clean Rh(111), O atom (in C4CrO4; bonded to C, and to Rh of the surface; one of 2 alike) of reacted Cr(CO)6 (split into C4CrO4 (on Rh) and 2 × CO (on Rh)), θ = 1.01 nm⁻² by r²SCAN on r²SCAN+rVV10 geometries (remark: other products may be lower) => Bader charge of O (ground state) -1.13 e, Bader charge of O (with the core hole, counting its charge) -0.76 e, adsorbate's gain of Bader electrons with the core hole (which overstates the charge transfer) 0.89, range of the initial-state O 1s shifts over the like atoms (highest less lowest) 0.06 eV
beta-Ga2O3 in C2/m, Mg on Ga's site next to Sn on Ga's site, charge 0, on the Ga site with 6 O at 1.94 to 2.07 Å by DFT (r2SCAN) => Bader charge of O (one atom 1.3 Å from the defect's centre) -1.33 e, Bader charge of O (one atom 1.5 Å from the defect's centre) -1.34 e, Bader charge of O (mean over 2 atoms 2.5 Å from the defect's centre) -1.35 e, Bader charge of O (mean over 2 atoms 2.6 Å from the defect's centre) -1.31 e, Bader charge of Ga (one atom 2.8 Å from the defect's centre) 2.00 e, Bader charge of O (one atom 3.3 Å from the defect's centre) -1.35 e